DFT results

The Zr(Al)-B(Al) associate in aluminum nitride (q = +1, point group C1) was studied in HSE06 at r²SCAN's lattice (remark: the structure may be metastable in r2SCAN; the defect has a further local mode, which wasn't calculated), where its ⟨d(B–N)⟩ over 3 N neighbors of the defect B equals 1.651 Å. B on Ga's site next to a vacancy of N in wurtzite GaN (space group P63mc) (charge +3, Cs symmetry) was studied in DFT-r2SCAN, where its ⟨d(B–N)⟩ over 3 N neighbors of the defect B equals 1.524 Å and its net spin magnetic moment equals 0 Bohr magnetons.